Simulation summary

Compound	Space group	Method	Formation energy [eV/atom]	measured
monoclinic CsPuGeTe3	P21/m, No. 11	r2SCAN+rVV10	-0.98	-
orthorhombic Sr2PtIrN2	Pmmm, No. 47	r²SCAN	-0.78	-
tetragonal C4H12Cl2CuN20	P4nc, No. 104	r2SCAN+rVV10	-0.06	-
tetragonal HfZr9Sn2	P4/mmm, No. 123	r²SCAN	-0.24	-
rhombohedral Y3MgN	R-3c, No. 167	r²SCAN	-0.83	-
monoclinic Cs6Dy21S34Cl	C2/m, No. 12	r2SCAN+rVV10	-2.37	-
monoclinic C6H6LiNO4	P21/c, No. 14	r2SCAN+rVV10	-0.58	-
PdAgZn3	P21/m	r²SCAN	-0.26	-
orthorhombic ZnC4N4H2S6	Pbcn, No. 60	r2SCAN+rVV10	0.06	-
RbHgGaF6	P312	r²SCAN	-2.52	-
monoclinic CaY4S7	Cm, No. 8	r²SCAN	-2.39	-
cubic HfZrCo2	Fm-3m, No. 225	r²SCAN	-0.36	-
LiIn2SnBr5	Cmc21	r2SCAN+rVV10	-0.97	-
cubic Mn22AlC6	Fm-3m, No. 225	r²SCAN	-0.01	-
Mg2RhPt5	Pbam	r²SCAN	-0.57	-
CaAl2Si2O8	P-1	r²SCAN	-3.23	CaAl2Si2O8 (anorthite, P-1): formation enthalpy = -4227.8 kJ/mol (298 K, calorimetry)
hexagonal SnS	P63mc, No. 186	r2SCAN+rVV10	-0.41	SnS (Pnma): formation enthalpy = -100 kJ/mol (298 K)
orthorhombic ZrTiCo	Imma, No. 74	r²SCAN	-0.21	-
orthorhombic K3InBi2	Ibam, No. 72	r2SCAN+rVV10	-0.48	-
La8ScIn2	Immm	r²SCAN	-0.20	-
orthorhombic Al3S3I	Pnma, No. 62	r2SCAN+rVV10	-0.98	-
orthorhombic La7Y3	Immm, No. 71	r²SCAN	0.06	-
FeRuP	P4/nmm	r²SCAN	-0.41	-
tetragonal Sr2IrPt3As4	P-4m2, No. 115	r²SCAN	-0.76	-
C12H8Br2CoN4	Pnnm	r2SCAN+rVV10	0.02	-
Sc2GaC	P63/mmc	r²SCAN	-0.62	-
LaRh3SnB	Cmcm	r²SCAN	-0.67	-
triclinic C30H26Co3O16	P-1, No. 2	r2SCAN+rVV10	-0.49	-
tetragonal Pd2AuZn	I4/mmm, No. 139	r²SCAN	-0.36	-
orthorhombic KLu2F7	Cmmm, No. 65	r²SCAN	-4.13	-
RaSr2Te3	P-3m1	r2SCAN+rVV10	-2.01	-
trigonal SmGdO2S	P3m1, No. 156	r²SCAN	-3.44	-